formula	symmetry	case	theory	result
VPt3S8	P-3m1	Rh atom occupying a Pt lattice site (Rh_Pt) (site 1 of 2), substituted fraction x = 1/9	r²SCAN+D3(BJ)	DOS near E_F (about ±0.4 eV) 0.337 states/eV per atom; spin polarisation of the electronic states near the Fermi level 52.60 %; net spin magnetic moment per cell 3.371 Bohr magnetons; largest local spin magnetic moment μ_spin 1.373 Bohr magnetons
HfPo	P63/mmc	-	optB88-vdW	DOS near E_F (about ±0.4 eV) 0.475 states/eV per atom
YScTi2V2Ir4	C222	-	r2SCAN	DOS near E_F (about ±0.4 eV) 0.730 states/eV per atom; isotropic shear modulus μ (Hill approximation) 47.91 GPa; E_Hill 131.6 GPa; mixing energy relative to YTiVIr2 and ScTiVIr2 in the I-4m2 structure 3.169 meV/atom; ν_VRH 0.373; longitudinal sound speed in the polycrystalline material 4.849 km s⁻¹
Y4Ir7Ge6	Im-3m	neutral Ir vacancy (V_Ir) (4-fold site), supercell size: 34 atoms	PBEsol	DOS near E_F (about ±0.4 eV) 0.373 states/eV per atom
dinickel germanide (Ni2Ge)	P63/mmc	Mo atom occupying a Ge lattice site (Mo_Ge), substituted fraction x = 1/12	r2SCAN	DOS near E_F (about ±0.4 eV) 0.577 states/eV per atom
Pd2AuSnSb	P3m1	Pb atom occupying a Sn lattice site (Pb_Sn), substituted fraction x = 1/6	HSE12s	DOS near E_F (about ±0.4 eV) 0.296 states/eV per atom
RhPd3Ge4	Pm	neutral interstitial Pd (Pd_i), supercell size: 32 atoms	PBEsol	DOS near E_F (about ±0.4 eV) 0.272 states/eV per atom
Sr3Pt4Ga7	P-1	neutral Ga vacancy (V_Ga) (5-fold site), supercell size: 28 atoms	r²SCAN+SOC	DOS near E_F (about ±0.4 eV) 0.403 states/eV per atom